Calculated properties

compound & space group & method & remark & volume [Å³/atom] \\
\hline
CrZrO$_3$ & Pnma & PET-OMat-S (machine-learned potential) & not the ground state & 12 \\
Cd$_6$SSe$_2$Te$_3$ & C2 & PBE & - & 27 \\
La$_2$Ni$_2$In & P4/mbm & r2SCAN & - & 22 \\
MgCdCuO$_3$ & Cmcm & PET-OMat-S (machine-learned potential) & - & 13 \\